DFT results

| Crystal | Space group | Theory | Result | measured |
|---|---|---|---|---|
| CaI2 | P-3m1 | LAK | volume 42 Å³ per atom | - |
| chalcopyrite CdSnP2 | - | DFT (LDA) | longitudinal speed of sound 4.74 km/s; transverse speed of sound 2.53 km/s; Debye temperature 287 K | Debye temperature = 264 K (chalcopyrite) |